β-Si3N4(0001) with 6.0 NH2 and 6.0 NH per nm², surface N atom (bonded to 2 H and Si, and to Zn of the adsorbate; donating an H bond to N; level with the adsorbate-free surface's top heavy atom) beside the adsorbed product of the step N-H* + ZnEt2 → N-ZnEt* + C2H6, coverage 0.67 per nm²; r²SCAN ΔSCF on r²SCAN+rVV10 geometries (remark: its lab check passed, but had no case like this; the product may have lower forms); N 1s core-level binding energy (CLBE, from the surface's pre-adsorption vacuum level, aligned to one measured peak): 402.53 eV; ΔEB(N 1s) relative to the substrate line: 2.11 eV; N 1s initial-state shift vs. the substrate line: 1.36 eV; relaxation contribution to the N 1s chemical shift with respect to the substrate peak: 0.75 eV
F-terminated Si(100)-(2×1) (one F per dimer atom), N atom (bonded to 2 C, and to Si of the surface) of intact adsorbed pyridine, adsorbed at an areal density of 0.85/nm²; HSE06 ΔSCF on r²SCAN+rVV10 geometries (remark: at best metastable, as a reacted form is lower; less sure, as electrons probably drifted into a level that the hole pulls down); N 1s core-level binding energy (CLBE, from the surface's pre-adsorption vacuum level, aligned to one measured peak): 406.81 eV
dehydrated amorphous SiO2 with strained, exposed Si sites and 1.4 free OH/nm², N atom (bonded to H, C and N) of intact adsorbed 1,2,4-triazole, adsorbed at an areal density of 0.69/nm²; r²SCAN ΔSCF on r²SCAN+rVV10 geometries (remark: its lab check passed, but had no case like this; one small patch, and a learned potential made the glass; the surface is metastable, as it has a lower form; less sure, as electrons probably drifted into a level that the hole pulls down); N 1s core-level binding energy (CLBE, from the surface's pre-adsorption vacuum level, aligned to one measured peak): 409.13 eV
adsorbate-free Ru (0001) facet, N atom (in NH2; bonded to 2 H, and to 2 Ru of the surface) of the adsorbed product of the step NH3 → NH2* + H* (NH3 dissociates at a bond to H), adsorbed at an areal density of 0.99/nm²; r²SCAN ΔSCF on r²SCAN+rVV10 geometries (remark: the product may have lower forms); EB(N 1s) (EF = 0, calibrated to one experimental line): 398.01 eV
clean NiAl(110) slab, N atom (bonded to 2 Ni and 3 Al of the surface) of reacted NF3 (split into N (on Al and Ni) and 3 × F (on Al)), adsorbed at an areal density of 1.08/nm²; RPBE ΔSCF on r²SCAN+rVV10 geometries (remark: its lab check passed, but had no case like this; other products may be lower); EB(N 1s) (EF = 0, calibrated to one experimental line): 396.60 eV
bare NiSi(010), in the setting Pnma, whose b is the shortest axis, N atom (bonded to N) of intact adsorbed N2, coverage 0.89 per nm²; RPBE ΔSCF on r²SCAN+rVV10 geometries (remark: its lab check passed, but had no case like this; the thin slab distorts; the surface is metastable, as it has a lower form); EB(N 1s) (EF = 0, calibrated to one experimental line): 399.40 eV
gaseous acetonitrile (MeCN), N atom (bonded to C), isolated, in vacuum; RPBE ΔSCF on r²SCAN+rVV10 geometries; N 1s XPS binding energy on the vacuum scale with single-line experimental calibration: 405.21 eV; shift in N 1s core ionisation energy relative to nitrogen attached to 3 H in NH3 gas: -0.31 eV
adsorbate-free W (110) facet, N atom (bonded to 2 C, and to W of the surface) of intact adsorbed pyridine, adsorbed at an areal density of 0.88/nm²; r²SCAN ΔSCF on r²SCAN+rVV10 geometries (remark: its lab check passed, but had no case like this); EB(N 1s) (EF = 0, calibrated to one experimental line): 398.00 eV
gaseous tris(diethylamido)gallium (Ga(NEt2)3), N atom (bonded to 2 C and Ga; one of 3 alike), isolated, in vacuum; r²SCAN ΔSCF on r²SCAN+rVV10 geometries (remark: its lab check passed, but lacked some of these elements); N 1s XPS binding energy on the vacuum scale with single-line experimental calibration: 403.10 eV; shift in N 1s core ionisation energy relative to nitrogen attached to 3 H in NH3 gas: -2.42 eV; initial-state part of BE(N 1s) − BE(1s of N bonded to 3 H in NH3 gas): -0.11 eV; N 1s final-state shift (screening part only) vs. N bonded to 3 H in NH3(g): -2.31 eV
clean RuAl(110) slab, N atom (in C6H18N3Si; bonded to 2 C and Si, and to Ru of the surface) of reacted SiH(NMe2)3 (split into C6H18N3Si (on Ru) and H (on Ru)), adsorbed at an areal density of 1.00/nm²; PBEsol ΔSCF on r²SCAN+rVV10 geometries (remark: its lab check passed, but had no case like this; other products may be lower); EB(N 1s) (EF = 0, calibrated to one experimental line): 398.95 eV
monoclinic HfO2(001) sandwiched between Ti3AlC(001) electrodes, added N atom (bonded to 2 Al at 2.00 Å, 3 Ti at 2.14 to 2.27 Å and 1 Hf at 2.75 Å; 0.4 Å outside the electrode's outer plane) at interstitial N (0.4 Å outside the electrode's outer plane) in a stack; r²SCAN ΔSCF (remark: atoms' shifts narrowly missed their lab check; one small model of the interface; the stack's own moments are left out; the oxide's binding energies are probably too high); EB(N 1s) relative to EF, calibrated to one measured peak: 397.15 eV
TiN(001)/monoclinic HfO2(010)/TiN(001) capacitor, N atom (bonded to 5 Ti at 2.03 to 2.11 Å; in the electrode's outer plane) in a stack; LAK ΔSCF on r²SCAN geometries (remark: atoms' shifts narrowly missed their lab check; one small model of the interface; the stack has a lower, rebuilt form); EB(N 1s) relative to EF, calibrated to one measured peak: 396.55 eV; shift in N 1s binding energy from its average over the electrode's interior nitrogen atoms: -0.42 eV
TiN(111)/orthorhombic Hf0.5Zr0.5O2/TiN(111) stack with 5.6 additional O atoms per nm², N atom (bonded to 6 Ti at 2.06 to 2.16 Å; 1.0 Å into the electrode from the electrode's outer plane that the polarization points towards) in a stack; LAK ΔSCF on r²SCAN geometries (remark: atoms' shifts narrowly missed their lab check; one small model of the interface; the oxide has a head-to-head domain wall); EB(N 1s) relative to EF, calibrated to one measured peak: 397.57 eV; shift in N 1s binding energy from its average over the electrode's interior nitrogen atoms: 0.67 eV
amorphous InGaZnO4 with 6.9 OH groups/nm², N atom (in C8H25N4Zr; bonded to 2 C and Zr; one of 2 alike) of reacted Zr(NMe2)4 (turned into C8H25N4Zr (with H from the slab, on Ga and O)), adsorbed at an areal density of 0.86/nm²; PBEsol ΔSCF on r²SCAN+rVV10 geometries (remark: its lab check passed, but had no case like this; one small patch, and a learned potential made the glass; the surface is metastable, as it has a lower form; other products may be lower); N 1s core-level binding energy (CLBE, from the surface's pre-adsorption vacuum level, aligned to one measured peak): 402.42 eV
bare CoSi2(111), ending in a Si-Co-Si trilayer, N atom (bonded to 2 H, and to Si and Co of the surface) of intact adsorbed NH2, coverage 0.91 per nm²; RPBE ΔSCF on r²SCAN+rVV10 geometries (remark: its lab check passed, but had no case like this); EB(N 1s) (EF = 0, calibrated to one experimental line): 398.74 eV
hydroxylated cubic bixbyite In2O3(111) (3.4 bridging OH/nm²), N atom (in C9H24HfN3; bonded to 2 C and Hf) of the adsorbed product of the step O-H* + Hf(NEtMe)4 → O-Hf(NEtMe)3* + HNEtMe, adsorbed at an areal density of 0.56/nm²; HSE06 ΔSCF on r²SCAN+rVV10 geometries (remark: its lab check passed, but had no case like this; the product may have lower forms); N 1s core-level binding energy (CLBE, from the surface's pre-adsorption vacuum level, aligned to one measured peak): 401.31 eV
clean α-Al2O3(0001), N atom (bonded to N and C) of intact adsorbed benzotriazole, adsorbed at an areal density of 0.73/nm²; HSE06 ΔSCF on r²SCAN+rVV10 geometries (remark: its lab check passed, but had no case like this; less sure, as electrons probably drifted into a level that the hole pulls down); N 1s core-level binding energy (CLBE, from the surface's pre-adsorption vacuum level, aligned to one measured peak): 405.13 eV
adsorbate-free Rh (111) facet, N atom (bonded to 3 H, and to Rh of the surface) of intact adsorbed NH3, adsorbed at an areal density of 1.01/nm²; PBEsol ΔSCF on r²SCAN+rVV10 geometries; EB(N 1s) (EF = 0, calibrated to one experimental line): 399.93 eV
Mo(110) with half a monolayer of O adsorbed at three-fold hollows in a (2×1) pattern, N atom (bonded to N and C, and to 2 Mo of the surface) of intact adsorbed benzotriazole, adsorbed at an areal density of 0.89/nm²; r²SCAN ΔSCF on r²SCAN+rVV10 geometries (remark: its lab check passed, but had no case like this); EB(N 1s) (EF = 0, calibrated to one experimental line): 399.63 eV
NH2/NH3-terminated GaN(0001) (3:1, one adsorbate on each top Ga atom), surface N atom (bonded to 2 H and Ga; accepting 2 H bonds from N, donating 2 H bonds to N; level with the surface's top heavy atom; one of 9 alike); HSE06 ΔSCF on r²SCAN+rVV10 geometries (remark: its lab check passed, but had no case like this; the slab has an unscreened polarization field); N 1s XPS binding energy on the vacuum scale with single-line experimental calibration: 401.88 eV
adsorbate-free Ir (111) facet, N atom (bonded to 2 C and Sn; one of 2 alike) of intact adsorbed Sn(NMe2)4, adsorbed at an areal density of 0.98/nm²; r²SCAN ΔSCF on r²SCAN+rVV10 geometries (remark: its lab check passed, but had no case like this; partly dissociated, with a bond stretched by over 18%; at best metastable, as a reacted form is lower); EB(N 1s) (EF = 0, calibrated to one experimental line): 397.00 eV
bare hexagonal La2O3(0001), N atom (in C6H18HfN3; bonded to 2 C and Hf; one of 2 alike) of the adsorbed product of the step Hf(NMe2)4 → Hf(NMe2)3* + NMe2*, coverage 0.83 per nm²; r²SCAN ΔSCF on r²SCAN+rVV10 geometries (remark: its lab check passed, but had no case like this; the product may have lower forms; a little less sure, as it converged slowly); N 1s core-level binding energy (CLBE, from the surface's pre-adsorption vacuum level, aligned to one measured peak): 401.48 eV
AlN(10-10) with one OH on each surface Al atom and one H on each surface N atom, surface N atom (bonded to 4 Al; 2.6 Å below the surface's top heavy atom; one of 6 alike); PBEsol ΔSCF on r²SCAN+rVV10 geometries (remark: its lab check passed, but had no case like this; the surface is metastable, as it has a lower form); N 1s XPS binding energy on the vacuum scale with single-line experimental calibration: 401.96 eV; ΔEB(N 1s) relative to the substrate line: 0.09 eV
amorphous Al2O3 between TiN(001) electrodes with 5.2 more O per nm², mean line of the regular N atoms inside the electrode in a stack; LAK ΔSCF on r²SCAN geometries (remark: one small model of the interface; the stack has a lower, rebuilt form); EB(N 1s) relative to EF, calibrated to one measured peak: 397.24 eV